1. CaMgAl₄ (space group No. 216), neutral Mg_Al, 48 atoms per supercell, pure elements as reference: PET-MAD-S 1.6 (machine-learned potential) defect formation energy 0.35 eV